r2SCAN run on orthorhombic Sc3CoC4 in Immm, #71 (remark: the magnetic order is undecided) finished: largest atomic magnetic moment = 0.60 μB, μ_0M_s = 0.00 T, magnitude of the spin polarization at the Fermi level = 0.00 %, energy gain of the FM state over the most stable alternative spin configuration = -7 meV per magnetic atom
PBEsol+DMFT at 600 K, paramagnetic run on orthorhombic Li2MnGeO4 in Pmn21, #31 finished: maximum root-mean-square z component of the instantaneous local moment in DMFT = 4.85 μB, largest persistent on-site moment along one axis in the paramagnetic DMFT solution = 4.84 μB, calculated paramagnetic-phase band gap from dynamical mean-field theory = 3.9 eV